Calculated properties

With r2SCAN meta-GGA, we obtain for Ti8C3N4 (P4332) a theoretical density of 5.03 g/cm^3, a formation energy with respect to competing phases of -6 meV atom⁻¹, a cohesive energy of 6.83 eV atom⁻¹ and a D(E<sub>F</sub>) of 0.32 per eV per atom. Calculations on La<sub>4</sub>YAu<sub>2</sub>Bi (I4/mcm) with r2SCAN+rVV10 yield a theoretical density of 8.60 g/cm^3, a formation energy with respect to competing phases of 19 meV atom⁻¹, a cohesive energy of 4.72 eV atom⁻¹ and a D(E<sub>F</sub>) of 0.61 per eV per atom. With r2SCAN meta-GGA, we obtain for BeZn2Si3As6 (Pna21) a theoretical density of 4.52 g/cm^3, a formation energy with respect to competing phases of 18 meV atom⁻¹ and a cohesive energy of 3.43 eV atom⁻¹. Calculations on Ta<sub>2</sub>N<sub>3</sub> (C2/m) (NM calculation) with r2SCAN meta-GGA yield a theoretical density of 11.28 g/cm^3, a cohesive energy of 7.23 eV atom⁻¹ and a D(E<sub>F</sub>) of 0.135 per eV per atom. With r2SCAN meta-GGA, we obtain for Y<sub>3</sub>BiO<sub>6</sub> (Ia-3) a theoretical density of 6.14 g/cm^3 and a cohesive energy of 6.36 eV atom⁻¹. With r2SCAN meta-GGA, we obtain for NbMoS3 (P6322) a theoretical density of 5.44 g/cm^3, a formation energy with respect to competing phases of 55 meV atom⁻¹ and a cohesive energy of 5.24 eV atom⁻¹. Calculations on Sc17Co8Ga7 (Fm-3m) with r2SCAN meta-GGA yield a theoretical density of 5.04 g/cm^3, a formation energy with respect to competing phases of 83 meV atom⁻¹, a cohesive energy of 4.36 eV atom⁻¹ and a D(E<sub>F</sub>) of 0.39 per eV per atom. Calculations on CsPd3GeSi (P-6m2) with r2SCAN meta-GGA yield a theoretical density of 7.47 g/cm^3, a formation energy with respect to competing phases of 144 meV atom⁻¹, a cohesive energy of 3.98 eV atom⁻¹ and a D(E<sub>F</sub>) of 0.27 per eV per atom.